Crystal; Symmetry; Method; Result
Cs3AgF5; P4/mbm; r²SCAN shifted to the HSE06 gap; "refractive index at 589 nm (across c) 1.58; refractive index at 589 nm (along c) 1.61"
Sr2MgSb2; Cmc21; r²SCAN+rVV10 shifted to the HSE06 gap; "refractive index at 589 nm (along a) 3.60; refractive index at 589 nm (along b) 3.60; refractive index at 589 nm (along c) 3.54"
Cs2SrU2O7; I4/mmm; r²SCAN+U shifted to the HSE06 gap; "refractive index at 589 nm (across c) 1.94; refractive index at 589 nm (along c) 2.01"
SrCa7Mn6Ti2O24; Amm2; r²SCAN+U shifted to the HSE06 gap; "refractive index at 589 nm (along a) 2.77; refractive index at 589 nm (along b) 2.68; refractive index at 589 nm (along c) 2.72"
C12H24Cl4CuN6O8S2; P-1; r²SCAN+rVV10 shifted to the HSE06 gap; "refractive index at 589 nm (at 19° from b) 1.57; refractive index at 589 nm (at 26° from a) 1.78; refractive index at 589 nm (at 20° from c) 1.88"
Mg14ZnMnO16; P4/mmm; r²SCAN+U shifted to the HSE06 gap; "refractive index at 589 nm (across c) 1.75; refractive index at 589 nm (along c) 1.76"
C10H10BaO8S2; C2/c; r²SCAN+rVV10 shifted to the HSE06 gap; "refractive index at 589 nm (at 5° from c) 1.75; refractive index at 589 nm (along b) 1.89; refractive index at 589 nm (nearly perpendicular to the bc plane) 1.92"
RbSbO(OH)4; P-1; r²SCAN shifted to the HSE06 gap; "refractive index at 589 nm (nearly perpendicular to the bc plane) 1.62; refractive index at 589 nm (at 8° from b) 1.63; refractive index at 589 nm (at 5° from c) 1.64"
CaSn2P2; P63/mmc; r²SCAN+rVV10 shifted to the HSE06 gap; "refractive index at 589 nm (across c) 3.94; refractive index at 589 nm (along c) 3.57"
LiUO2(PO4)·4H2O; P4/n; r²SCAN shifted to the HSE06 gap + spin-orbit coupling; "refractive index at 589 nm (across c) 1.58; refractive index at 589 nm (along c) 1.67"
InAtBr2; C2/m; r²SCAN shifted to the HSE06 gap + spin-orbit coupling; "refractive index at 589 nm (at 34° from a) 2.29; refractive index at 589 nm (along b) 2.55; refractive index at 589 nm (at 48° from c) 2.89"
CuSeO4; P21/m; r²SCAN shifted to the HSE06 gap; "refractive index at 589 nm (at 44° from a) 1.90; refractive index at 589 nm (along b) 1.95; refractive index at 589 nm (at 23° from c) 2.00"
LaWN3; R3m; r²SCAN shifted to the HSE06 gap; "refractive index at 589 nm (across c) 3.75; refractive index at 589 nm (along c) 3.29"
BaAc2PtO5; P4/mbm; r²SCAN shifted to the HSE06 gap + spin-orbit coupling; "refractive index at 589 nm (across c) 2.24; refractive index at 589 nm (along c) 2.25"
Eu2BN2Br; R-3m; r²SCAN shifted to the HSE06 gap; "refractive index at 589 nm (across c) 2.34; refractive index at 589 nm (along c) 2.52"
Ag2TeS; P1; r²SCAN+rVV10 shifted to the HSE06 gap; "refractive index at 589 nm (at 43° from b) 3.37; refractive index at 589 nm (at 38° from c) 3.87; refractive index at 589 nm (at 8° from a) 3.96"
C6H12O6; P21; r²SCAN+rVV10 shifted to the HSE06 gap; "refractive index at 589 nm (at 31° from c) 1.59; refractive index at 589 nm (along b) 1.60; refractive index at 589 nm (at 48° from a) 1.61"
Sr2Np2N5; Ima2; r²SCAN shifted to the HSE06 gap; "refractive index at 589 nm (along a) 3.83; refractive index at 589 nm (along b) 3.75; refractive index at 589 nm (along c) 3.54"
K2MnGeBr6; R-3; r²SCAN+U+rVV10 shifted to the HSE06 gap; "refractive index at 589 nm (across c) 2.17; refractive index at 589 nm (along c) 2.14"
Rb3EuV2O8; P-3m1; r²SCAN shifted to the HSE06 gap; "refractive index at 589 nm (across c) 1.79; refractive index at 589 nm (along c) 1.82"
K2Na2Eu4Ta2O13; C2/c; r²SCAN shifted to the HSE06 gap; "refractive index at 589 nm (at 42° from a) 1.88; refractive index at 589 nm (at 15° from c) 1.91; refractive index at 589 nm (along b) 1.91"
C22H22Cl2S2; P-1; r²SCAN+rVV10 shifted to the HSE06 gap; "refractive index at 589 nm (at 48° from a) 1.61; refractive index at 589 nm (at 51° from b) 2.05; refractive index at 589 nm (at 42° from a) 2.31"
Cs3Ge2Br3Cl4; Imm2; r²SCAN+rVV10 shifted to the HSE06 gap; "refractive index at 589 nm (along a) 2.69; refractive index at 589 nm (along b) 2.14; refractive index at 589 nm (along c) 2.11"
Mg3BiSb; P21/m; r²SCAN shifted to the HSE06 gap + spin-orbit coupling; "refractive index at 589 nm (along b) 3.91; refractive index at 589 nm (at 25° from a) 4.04; refractive index at 589 nm (at 27° from c) 4.12"